compound & system & method & remark & result \\
\hline
α-cristobalite SiO$_2$(101) with a single-silanol surface concentration of 4.9 × 10¹⁴ cm⁻² & reaction Ge-O-H* + ZnEt2 → Ge-O-ZnEt* + C2H6 (next cycle's ligand exchange; following O-H* + GeCl4 → O-GeCl3* + HCl and then O-GeCl3* + H2O → O-GeCl2(OH)* + HCl and then O-GeCl2(OH)* + H2O → O-GeCl(OH)2* + HCl and then O-GeCl(OH)2* + H2O → O-Ge(OH)3* + HCl; the grafted Ge is bonded to one O of the surface), lateral cell size 1.63 nm² & RPBE//r2SCAN+rVV10 & r2SCAN+rVV10 missed its lab check on barriers; other bonds change too & transition-state energy relative to the adsorbed products 1.88 eV \\
RuAl(110) with 1.0 F per nm² on its terrace & etch step *RuF + *F → RuF2(g) (the Ru is an adatom, and takes F from the terrace), A = 1.00 nm² per surface cell & r2SCAN+rVV10 & not checked against measurements; r2SCAN+rVV10's magnetism here may be an artefact; the product is barely a minimum & E$_{TS}$ − E$_{products}$(ads) 0.02 eV \\
GaAs(110) with Ga–OH and As–H termination, one ligand per top-layer atom & etch step *Ga + *OH + HCl(g) + H2O(g) → *Ga-Cl + H2O(g) + H2O(g) (HCl turning OH into H2O, with H2O as the proton's relay), A = 1.35 nm² per surface cell & HSE06-D3(BJ)//r2SCAN+rVV10 & not checked against measurements; a higher saddle may lie on the way; a lower path may exist; the saddle covers only a later part of the step; the saddle covers only part of the step; the saddle may be that of another motion; the surface is metastable, as it has a lower form & E$_{TS}$ − E$_{products}$(ads) 0.48 eV \\
Si(100)(2×1)-H, one H atop each dimer atom & etch step (*Si)2(*SiH)SiF + HF(g) + HF(g) → (*Si)(*SiH)SiF2 + *SiH + HF(g) (HF breaking the Si-Si back bond, with a second HF as the proton's relay), A = 1.18 nm² per surface cell & RPBE//r2SCAN+rVV10 & r2SCAN+rVV10 missed its lab check on barriers; the relay never takes the proton & E$_{TS}$ − E$_{products}$(ads) 1.77 eV \\
a Si dangling bond (backed by three O) near the interface of SiO2 on Si(001) (model 4) & 3.3 Å into the amorphous SiO2 from interface 1, total charge 0, reaction: Si• + H2O → Si-OH + H & RPBE & one path at one site in one model; the bonds that change differ from those named; a higher saddle may be missing; only one step of a longer route, starting from an intermediate; not checked against measurements & reverse activation energy 0.50 eV \\
Si dangling-bond defect of the Si_2O≡Si type near the interface of HfSiO$_4$ on Si(001) & 0.7 Å into the Si from interface 1, the upper (001) face of Si against HfSiO4, total charge 0, reaction: Si-H + HCl → Si-Cl + H2 & RPBE & one path at one site in one model; the products have a lower arrangement; not checked against measurements & reverse activation energy 1.28 eV; reaction energy ΔE$_r$ (E$_{FS}$ − E$_{IS}$) -0.70 eV \\
hydroxylated monoclinic ZrO$_2$ ($\bar{1}$11) with a bridging OH density of 4.5 nm⁻² & reaction O-AlEt2* + H2O → O-AlEt(OH)* + C2H6 (co-reactant's ligand exchange; following O-H* + AlEt3 → O-AlEt2* + C2H6; the grafted Al is bonded to two O of the surface), lateral cell size 1.33 nm² & rev-vdW-DF2//r2SCAN+rVV10 & r2SCAN+rVV10 missed its lab check on barriers; a higher saddle may lie on the way; a lower path may exist; other bonds change too; the barrier may be largely the molecule's release from another site & transition-state energy relative to the adsorbed products 2.59 eV \\